Within r²SCAN, the neutral Zn vacancy (3-fold site) in Pt$_{4}$Sr$_{3}$Zn$_{4}$ (space group Immm) (33-atom cell, from the pure elements) is found to have a defect formation enthalpy ΔH$_{f}$ of 1.34 eV. Within HSE, ullmannite-type BiIrSe(001) surface (12.6 Å film) is found to have a surface energy of 1.02 J/m². Within r2SCAN+SOC, C$_{5}$Nb$_{4}$V(110) surface (space group C2/m) (5.9 Å film) is found to have a work function of 3.69 eV. Within GGA-PBEsol, CuSb$_{2}$U(101) surface (space group P4/nmm) (7.8 Å film) is found to have a net spin moment of 0.61 μB/atom. Within HSE, a neutral O vacancy (next to 1 Al, 2 Ga and 1 Mg) in MgZnGa2Al2O8 (space group Imm2) (28-atom cell) is found to have an average nearest-neighbor outward relaxation at the defect site of -0.054 Å and a largest host-atom relaxation distance of 0.123 Å. Within r²SCAN, a (10-10) film of Ba5Ca (about 13 Å thick ({11-20} on the underlying hexagonal axes), with La for the outermost Ba) is found to have a work function of 2.78 eV. Within PET-MAD-S 1.6 (machine-learned potential), a neutral Cd vacancy (site 5 of 8) in Cd8S6SeTe (space group R3m) (48-atom cell, from the pure elements) is found to have a defect formation enthalpy ΔH$_{f}$ of 4.10 eV. Within GGA-PBEsol, the neutral Ga vacancy in AsCuGaPd$_{4}$ (space group P4/mmm) (28-atom cell, from the pure elements) is found to have a defect formation enthalpy ΔH$_{f}$ of 2.24 eV. Within r2SCAN+SOC, a substitutional Ta impurity at the Bi site in anti-ThCr2Si2-type BiLa$_{2}$O$_{2}$ (1 in 5) is found to have an electronic DOS in a window of about ±0.4 eV centered on the Fermi energy of 0.350 states/eV per atom. The (001) surface of GaP (space group P42/mnm) (7.7 Å film) was studied in SCAN+rVV10, where its EA equals 4.06 eV. When GaP (cubic, F-43m) is measured, the electron affinity is 4 eV. A neutral Ti-on-Ru antisite in RhRuTiZn (space group P4mm) (32-atom cell, from the pure elements) was studied in HSE (remark: doubtful: it includes the strain energy of another functional's geometry), where its defect formation enthalpy ΔH$_{f}$ equals 0.49 eV. Within BEEF-vdW, a substitutional Sn impurity at the Pb site in F$_{6}$NiPb (space group R$\bar{3}$) (1 in 4) is found to have a total spin moment m$_{s}$ of the cell of 7.998 Bohr magnetons and a largest local magnetic moment (spin contribution) of 1.691 Bohr magnetons. Mo$_{2}$NiRh (space group P4/mmm) was studied in r²SCAN, where its electronic DOS in a window of about ±0.4 eV centered on the Fermi energy equals 0.854 states/eV per atom. Within LDA+SOC, full-Heusler Co$_{2}$CrGe(110) surface (4.0 Å film) (remark: doubtful: it includes the strain energy of another functional's geometry) is found to have a surface energy of 2.22 J/m². Within PBEsol+DMFT, Cu$_{2}$Pt$_{3}$Ti (space group P2/m) is found to have a highest long-lived on-site d-electron moment in the paramagnetic (PM) phase of 0.090 Bohr magnetons, a maximum instantaneous local moment of a d shell of 1.557 Bohr magnetons and a m*/m$_{band}$ of 1.050. Within TASK, Rb4SSe (space group R-3m) is found to have a theoretical energy gap of 4.44 eV. HgS$_{3}$Se$_{2}$Zn$_{4}$ (space group Imm2) was studied in DFT-LDA, where its formation energy per atom equals -0.70 eV atom⁻¹. Within PET-OMAD-S (machine-learned potential), Sc$_{4}$Y (space group I4/m) is found to have a mean atomic volume of 24.9 Å3/atom. orthorhombic CaO$_{3}$Pb(001) surface (11.3 Å film) was studied in GGA-PBEsol, where its EA equals 5.31 eV. A neutral Ti-on-Te antisite (site 2 of 7) in SeTe$_{7}$TiZr$_{3}$ (space group P3m1) (36-atom cell, from the pure elements) was studied in DFT-LDA (remark: doubtful: it includes the strain energy of another functional's geometry), where its defect formation enthalpy ΔH$_{f}$ equals 3.53 eV. Within r²SCAN, Ca$_{3}$LaMg$_{4}$(110) surface (space group P4/mmm) (11.1 Å film) is found to have an electronic DOS in a window of about ±0.2 eV centered on the Fermi energy of 0.995 states/eV per atom. Within HSE, Ca$_{2}$Fe$_{3}$LaO$_{9}$ (space group P$\bar{3}$m1) is found to have a theoretical energy gap of 0.00 eV. Within HISS, CuOSc$_{3}$(110) surface (space group Cmcm) (6.3 Å film) is found to have a work function of 3.00 eV. Within PBEsol+DMFT, T′-CuLa$_{2}$O$_{4}$ is found to have a highest long-lived on-site d-electron moment in the paramagnetic (PM) phase of 0.150 Bohr magnetons and a maximum instantaneous local moment of a d shell of 0.728 Bohr magnetons. A substitutional S impurity at the P site (3-fold site) in NiPRh (space group P31m) (1 in 9) was studied in r2SCAN+SOC, where its electronic DOS in a window of about ±0.4 eV centered on the Fermi energy equals 0.396 states/eV per atom. HgKTeTl (space group F$\bar{4}$3m) was studied in GGA-PBEsol, where its directional harmonic mean hole mass ⟨1/m$_{h}$*⟩⁻¹ equals 0.771 mₑ, its G$_{VRH}$ equals 4.58 GPa, its Hill-averaged Young's modulus equals 12.88 GPa, its elastic constant C$_{11}$ equals 31.10 GPa and its elastic constant C$_{12}$ equals 18.87 GPa. Within PET-MAD-S 1.6 (machine-learned potential), CsRbHg2 (space group P-1) is found to have a formation energy per atom of -0.23 eV atom⁻¹. A neutral Hf vacancy (site 1 of 2) in Hf3ZrCo4 (space group R-3m) (32-atom cell) was studied in r2SCAN+rVV10, where its electronic DOS in a window of about ±0.4 eV centered on the Fermi energy equals 0.425 states/eV per atom, its spin polarisation in the vicinity of the Fermi level equals 59.02 %, its total spin moment m$_{s}$ of the cell equals 12.97 Bohr magnetons and its largest local magnetic moment (spin contribution) equals 1.416 Bohr magnetons. A neutral Y interstitial in Y3Sc4N7 (space group R-3m) (42-atom cell, from the pure elements) was studied in r²SCAN (remark: doubtful: a label or description may not fit the structure that was computed), where its defect formation enthalpy ΔH$_{f}$ equals 6.21 eV. Within SevenNet-0 (machine-learned potential), Rb2Na2Cd2Te3Se (space group Pm) is found to have a formation energy per atom of -0.88 eV atom⁻¹. Within MACE-MPA-0 (machine-learned potential), the neutral Ga vacancy (site 4 of 5) in AlGa$_{5}$P$_{3}$Sb$_{3}$ (space group Pmm2) (24-atom cell, from the pure elements) is found to have a defect formation enthalpy ΔH$_{f}$ of 3.42 eV. Within r²SCAN, HfNiSi(10$\bar{1}$1) surface (space group R$\bar{3}$m) (3.5 Å film) is found to have an average distance from each atom to its closest neighbor of 2.371 Å, a distance between the top and bottom atomic planes of the slab of 2.237 Å and a shortest nearest-neighbor distance of 2.258 Å.